HSE06 ΔSCF predicts that a Zr atom (bonded to 7 O at 1.99 to 2.62 Å; 3.3 Å from the defect's centre; 1.5 Å into the orthorhombic Hf0.5Zr0.5O2 from the interface) at an O vacancy with added N (charge +5; 1.0 Å into the amorphous SiO2 from the interface) in a stack of orthorhombic Hf0.5Zr0.5O2(100) on amorphous SiO2 (remark: atoms' shifts narrowly missed their lab check; one small model of the interface; the alloy is an ordered stand-in; includes a wider rearrangement of the stack; atoms move off their sites; the passivant doesn't stay bonded at the defect) has an E_B(Zr 3d, with defect) − E_B(Zr 3d, same atom without defect) of 1.20 eV.
rev-vdW-DF2 predicts that the reaction Cu(hfac)(cod)* → Cu(cyclo[CCH2CH2CHCHCH2CH2CH])(hfac)* + H* on Al-terminated θ-CuAl2(001) precovered with 1.6 hfac per nm² (1.83 nm² cell, cod: 1,5-cyclooctadiene, hfac: hexafluoroacetylacetonate) (remark: this method missed its lab check on clean surfaces' barriers; the barrier may be far too high, as the path may not begin at the reactant's lowest pose; the surface itself rearranges; the layer rearranges into a higher form than its reference, and a lower one may exist; it binds differently on the clean surface) has an E_TS(covered) − E_TS(clean), both relative to the gas phase of 0.80 eV.
harmonic transition-state theory on rev-vdW-DF2 gives the dissociation of adsorbed O₃ into adsorbed O₂ and O on O-precovered Ru(101̄5) (8.9 O atoms per nm²) (surface cell area 1.35 nm²) (remark: this method missed its lab check on clean surfaces' barriers; an adsorbed state may be short-lived; it may split as it lands; the layer rearranges into a higher form than its reference, and a lower one may exist; the search may have missed a lower arrangement of the layer; the barrier may be far too high, as the top wasn't joined to the reactant; no saddle, as the path falls straight to the products) a 200 °C forward rate constant, log10(k/s⁻¹) of 9.5, a 300 °C forward rate constant, log10(k/s⁻¹) of 10.1 and a 400 °C forward rate constant, log10(k/s⁻¹) of 10.6.
ωB97M-V with measured sublimation enthalpies and rev-vdW-DF2's formation energy of the solid predicts that the reaction Co(acac)2(g) + 2 SiH3N(CH3)2(g) → CoSi2(s) + 2 HN(CH3)2(g) + 2 CH3CCH(g) + 2 HCHO(g) + 2 CO(g) + 3 H2(g) (acac: acetylacetonate) (remark: this method missed its lab check) has a reaction enthalpy at 298 K of 6.30 eV.
transition-state theory on RPBE//r2SCAN+rVV10 predicts that the reaction Si2Cl6(g) + H* → SiCl3* + SiHCl3(g) (exchange with a surface group; the two bonds swap partners) at a surface Ge atom on H-terminated Ge(111) (1.25 nm² surface cell) (remark: not checked against measurements) has a log10 r (r in s⁻¹ per free site), from the gas phase at 1 Torr and 300 °C of -27.5, a log10 r (r in s⁻¹ per free site), from the gas phase at 1 Torr and 400 °C of -23.2 and a log10 r (r in s⁻¹ per free site), from the gas phase at 1 Torr and 500 °C of -20.1.
r2SCAN+rVV10 predicts that a (110) superlattice of perovskite SrTiO3 and SrHfO3 (1 and 3 cation planes in turn, stress-free, space group P21, pseudocubic axes a ≤ b) (remark: not checked against measurements; the cell is polar, so this may be a frozen ferroelectric's response; omits the quantum motion that keeps real SrTiO3 non-polar) has a polarization estimated from nominal ionic charges of 7.0 μC/cm2.
r2SCAN ΔSCF on r2SCAN+rVV10 geometries gives a Hf atom (bonded to 4 O, and to Mo of the surface) of intact adsorbed Hf(OiPr)4 on bare Mo(110) (coverage 0.65 per nm²) (remark: not checked against measurements; less sure for a transition metal in a compound) a core-level Hf 4f7/2 binding-energy shift (relative to Hf bonded to 4 O in gaseous Hf(OiPr)4, after adding the adsorbate-free surface's work function) of -1.27 eV, an initial-state part of the Hf 4f7/2 shift (relative to Hf bonded to 4 O in gaseous Hf(OiPr)4, after adding the adsorbate-free surface's work function) of 1.59 eV and a final-state (screening) part of the Hf 4f7/2 shift (relative to Hf bonded to 4 O in gaseous Hf(OiPr)4, after adding the adsorbate-free surface's work function) of -2.86 eV.
r2SCAN molecular dynamics predicts that one impact of a neutral 25 eV Xe atom on Si(100)-2×1 fully covered by Br-Si-Si-Br dimers (normal incidence, aimed 0.1 Å from the highest Si atom, on a line passing 0.77 Å from an Br 2.1 Å above the top and 0.10 Å from an Si at the top, slab at 0 K, depths below the host's highest atom, negative above it) (remark: one trajectory, not a mean) has a kinetic energy of the substrate at t = 66.7 fs of 16.70 eV, a kinetic energy of the substrate at t = 94.6 fs of 16.57 eV, a kinetic energy of the substrate at t = 219.3 fs of 8.67 eV, a kinetic energy of the substrate at t = 345.3 fs of 6.65 eV, a kinetic energy of the substrate at t = 513.3 fs of 4.72 eV and a kinetic energy of the substrate at t = 633.3 fs of 4.27 eV.
r2SCAN+rVV10 gives a gain peak (mostly the O-H stretch of weakly hydrogen-bonded OH bonded to two Hf) in the infrared difference spectrum (after less before, reacting groups only, field normal to the surface, 20 cm-1 line width) of the step O-H* + O-HfCl3* → (O)2HfCl2* + HCl (earlier: HfCl4 binds at O-H and loses Cl as HCl) on amorphous HfO₂ surface carrying 6.7 × 10¹⁴ OH/cm² (cell area 1.2 nm²) (remark: not checked against measurements; one small patch, and a learned potential made the glass; the product may have lower forms) an infrared intensity per cell of a single line as high as the gain peak of 76 km/mol.
HSE06 on r2SCAN geometries gives an In atom (with a share of the trapped electrons; neighbours O at 2.03, 2.17 and 2.18 Å; nearest metal Zn at 2.51 Å; 3.35 Å from the defect) at interstitial H (charge -1; as a hydroxyl; nearest metals Zn at 2.5 Å, Zn at 2.6 Å, Zn at 2.7 Å, Zn at 2.7 Å and In at 2.9 Å) in amorphous In-Zn oxide (In:Zn = 1:3) (remark: such values missed their lab check, which had only other elements; a learned potential made the glass; it may ionize in a larger cell; metals trap two of the electrons, and in HSE06 such forms are almost never as stable as charge +1; includes a lasting rearrangement of the glass) a ¹¹⁵In NQCC (C_Q) of -402 MHz and a quadrupolar asymmetry of 0.59.
r2SCAN gives an In atom (bonded to 6 O; 3.45 Å from the defect) at an O vacancy (charge +2; the missing O was bonded to 1 Ga and 3 Zn; nearest metals Zn at 2.0 Å, Zn at 2.0 Å, Ga at 2.2 Å, Zn at 2.8 Å and Ga at 3.0 Å) in amorphous In-Ga-Zn oxide (In:Ga:Zn = 1:3:6) (remark: not checked against measurements; a learned potential made the glass; includes a lasting rearrangement of the glass; without the cell's charged background, about 0.2 eV higher per unit of positive charge; with the core hole its sign may differ) an initial-state chemical shift of the In 1s binding energy from its mean in the defect-free film of -0.11 eV and an initial-state chemical shift of the In 1s XPS binding energy from the same atom's defect-free value of -0.12 eV.
r2SCAN+rVV10 predicts that one N2 molecule in amorphous Y₂O₃ network (at one cell's bottleneck, in a ring of 4 Y and 4 O atoms, centred 1.4 Å from the nearest atom of the undisturbed glass, closest contact N to O 2.30 Å) (remark: a learned potential made the glass; bonds of the glass change; one of the path's saddles is unconfirmed, so the barrier may be too low; a lower path may be missing) has a length of the jump through the saddle point of 6.1 angstrom, a largest net host-atom displacement for the hop across the barrier of 1.3 angstrom, a migration energy E_m for that individual jump from its shallower side, computed with coarser settings of 2.58 eV and a single-hop migration barrier from the deeper site (coarser settings) of 3.02 eV.